DFT results

Formula	Symmetry	Case	Theory	Result
ZnSn2N	P6_3/mmc, hexagonal	on the lattice of Ti2ZnN	CHGNet 0.3.0 (machine-learned potential)	minimum optical phonon frequency ω_min at the Γ point (imaginary modes negative) 44.73 cm⁻¹
InAg4Au	P3m1, trigonal	-	PET-OMAD-S (machine-learned potential)	bulk modulus B0 106 GPa
Mg2Na2SbAs	P4/nmm, tetragonal	2 + 2 superlattice	BEEF-vdW	hole conductivity effective mass (directional harmonic mean) 0.467 m_0
HOF	P2_12_12_1, orthorhombic	-	DD-r2SCANH	computed direct gap Eg,dir 11.06 eV